Simulation summary

Task: estimate the r²SCAN result for Bi3In12Mg [P4/mmm, tetragonal].
Answer: interband imaginary permittivity ε″ at 0.5 eV 244, interband imaginary permittivity ε″ at 0.75 eV 139, interband imaginary permittivity ε″ at 1 eV 82, interband imaginary permittivity ε″ at 1.25 eV 56, interband imaginary permittivity ε″ at 1.5 eV 34 and interband imaginary permittivity ε″ at 2 eV 21

Q: What does r2SCAN+rVV10 give for AuCeBaTeSe2 [Cmcm, orthorhombic]?
A: The Ce atomic magnetic moment μ(Ce) is 1.02 Bohr magnetons.

Task: estimate the r²SCAN result for Ga12Pt7La2 [P-6, hexagonal].
Answer: La 5d orbital occupancy per atom 2.1, occupied La 5d band centre relative to EF -3.06 eV, La 4f orbital occupancy per atom 0.2, occupied La 4f band centre relative to EF -2.08 eV, Pt 5d orbital occupancy per atom 8.9 and occupied Pt 5d band centre relative to EF -4.04 eV

Q: What does r2SCAN+U give for V3Sn3Cr2Li4O16 [P1, triclinic]?
A: The opposite-spin valence band edge below the VBM is 0.03 eV and the opposite-spin CBM relative to the overall CBM is 0.72 eV.

Q: What does r²SCAN give for GaPt3Ti2 [P2/m, monoclinic]?
A: The distance between the nearest platinum and gallium atoms is 2.62 Å and the distance between nearest titanium atoms is 2.68 Å.

Task: estimate the r²SCAN result for CaPdF5 [C2/c].
Answer: magnetic moment per atom 0.0 μ_B/atom

Task: estimate the r²SCAN result for Au5Pd5La2 [Pmmm, orthorhombic].
Answer: resistivity × MFP, worst axis 22.2 ×10⁻¹⁶ Ω m²

Q: What does r²SCAN give for Ir2RhNi [Pmm2, orthorhombic]?
A: The distance between the nearest rhodium and iridium atoms is 2.58 Å and the distance between the nearest nickel and iridium atoms is 2.62 Å.